an extra Ba atom in amorphous SiO2, charge +2, Fermi level at mid-gap, mean over cells' lowest sites
functional: DD-PBE0 on r²SCAN geometries
remark: not checked against measurements; a learned potential made the glass
formation energy with μ_Ba set to the energy of an isolated Ba atom: -5.87 eV

hydrogenated amorphous silicon carbonitride (SiCN:H) with 39% H (modelled as Si36N22C28H54), one N2 molecule, at one cell's lowest site, centred 2.75 Å from the nearest atom of the undisturbed glass, closest contact N to H 2.67 Å
functional: rev-vdW-DF2 on r²SCAN+rVV10 geometries
remark: not checked against measurements; the glass is a bond-switching model
solution energy (relative to the free gas, negative if bound): -0.26 eV

TiAlN2 (I41/amd), Mo on Al's site, an ordered alloy
functional: RPBE on r²SCAN geometries
remark: not checked against measurements
defect formation energy of dissolved Mo, chemical potentials fixed by bulk Mo and bulk Al: 0.97 eV

a-SiOₓ with x = 1.75 and one extra Al atom, charge state q = 0, lowest-energy site per supercell, averaged over supercells
functional: HSE06 on r²SCAN geometries
remark: not checked against measurements; the glass is a bond-switching model
formation energy with μ_Al set to the energy of an isolated Al atom: -1.20 eV

tungsten monocarbide (P-6m2), Cu interstitial (Cu_{i})
functional: PBEsol on r²SCAN geometries
remark: not checked against measurements
impurity formation energy of Cu with μ_Cu = E_bulk(Cu): 6.34 eV

hafnium(III) nitride (Fm-3m), Na-on-Hf substitution (Na_{Hf})
functional: RPBE on r²SCAN geometries
remark: not checked against measurements
defect formation energy of dissolved Na, chemical potentials fixed by bulk Na and bulk Hf: 1.22 eV

amorphous Si2N2O with one added La atom, in charge state +1, EF = (E_VBM + E_CBM)/2, averaged over the most favourable site per cell
functional: HSE06 on r²SCAN geometries
remark: not checked against measurements; a learned potential made the glass; the guest binds to a flaw of the glass in some cells; the glass settled further in some cells
formation energy with μ_La set to the energy of an isolated La atom: -6.62 eV

H-free amorphous silicon oxycarbide (9% C) with one extra K atom, in charge state +1, EF = (E_VBM + E_CBM)/2, averaged over the most favourable site per cell
functional: DD-PBE0 on r²SCAN geometries
remark: not checked against measurements; the glass is a bond-switching model
formation energy with μ_K set to the energy of an isolated K atom: -3.31 eV

hybrid organosilica glass (SiCOH) with CH2 substituted for one in four bridging oxygens (simulation cell Si32C16O48H32), one Xe atom, site of lowest insertion energy in one supercell, nearest atom of the unperturbed glass 2.72 Å from its center, tightest contact Xe–H 2.89 Å
functional: rev-vdW-DF2 on r²SCAN+rVV10 geometries
remark: not checked against measurements; the glass is a bond-switching model
solution energy (relative to the free gas, negative if bound): -0.15 eV

an extra Na atom in amorphous W2N, relaxed from the largest voids, mean over sites
functional: r2SCAN
remark: not checked against measurements; a learned potential made the glass
solution energy with bulk sodium as the reference state: 0.70 eV

TiC (Fm-3m), interstitial B, most stable site, B next to 4 C and 4 Ti, B taken from α-rhombohedral B
functional: RPBE on rescaled r²SCAN geometries
remark: not checked against measurements
energy of solution ΔE_sol (ZPE not included): 1.75 eV

extra In atom in low-density amorphous SiO2, charge state q = 0, lowest-energy site per supercell, averaged over supercells
functional: PBEsol on r²SCAN geometries
remark: not checked against measurements; the glass is a bond-switching model
solution energy with bulk indium as the reference state: 2.44 eV
formation energy with μ_In set to the energy of an isolated In atom: -0.29 eV

amorphous HfSiO4 with one added Rh atom, charge state q = 0, lowest-energy site per supercell, averaged over supercells
functional: HSE06 on r²SCAN geometries
remark: not checked against measurements; a learned potential made the glass
formation energy with μ_Rh set to the energy of an isolated Rh atom: -2.13 eV

amorphous Ta2O5 with one added Mo atom, in charge state +2, EF = (E_VBM + E_CBM)/2, averaged over the most favourable site per cell
functional: r2SCAN
remark: not checked against measurements; a learned potential made the glass
solution energy with bulk molybdenum as the reference state: -0.05 eV
formation energy with μ_Mo set to the energy of an isolated Mo atom: -5.66 eV

sp²-bonded amorphous BN, one Ne atom, site of lowest insertion energy in one supercell, nearest atom of the unperturbed glass 2.9 Å from its center, tightest contact Ne–B 2.93 Å
functional: r²SCAN on r²SCAN+rVV10 geometries
remark: not checked against measurements; the glass is a bond-switching model; bonds of the glass change; counted from a lower form of the glass
solution energy (relative to the free gas, negative if bound): -0.05 eV

amorphous Si4O5N2, one NH3 molecule, at one cell's lowest site, centred 2.4 Å from the nearest atom of the undisturbed glass, closest contact N to Si 2.04 Å
functional: r²SCAN+rVV10
remark: not checked against measurements; a learned potential made the glass
solution energy (relative to the free gas, negative if bound): -0.86 eV
zero-point vibrational energy (ZPVE) correction to the solution energy: 0.16 eV